Calculated properties

Compound & Symmetry & Case & Functional & Mean in-plane stress σ$_{∥}$ (positive = tensile) [GPa] \\
\hline
CdZn$_{9}$ & Amm2, No. 38 & (001) plane strained biaxially by +1.5%, remaining dimensions unchanged & DFT-r2SCAN & 2.794 \\